Simulation summary

When RbK5I6 (C2/m) is calculated with PBEsol, the bulk modulus B0 is 12 GPa. When CuPt2Mo2 (I4mm) is calculated with SevenNet-0 (machine-learned potential), the bulk modulus B0 is 217 GPa. When CdRb2SeSO6 (R-3m) (R-3m-type order, 100% pairs of dissimilar atoms) is calculated with MACE-MPA-0+D3(BJ) (machine-learned potential), the bulk modulus B0 is 45 GPa. We ran PET-OMAD-S (machine-learned potential) on ordered Ta0.5Nb0.5W (F-43m) and found that its bulk modulus B0 is 226 GPa. We ran PET-OMat-S (machine-learned potential) on PdNiGe2 (P21/m) and found that its bulk modulus B0 is 124 GPa. When Ga2CoLi (Fm-3m) is calculated with PBEsol, the bulk modulus B0 is 120 GPa. We ran PBE on PtZrSi (F-43m) (at the lattice parameters of TiPtSi) and found that its bulk modulus B0 is 247 GPa. We ran EAM (force field) on Al3Cu (Pm-3m) and found that its bulk modulus B0 is 184 GPa.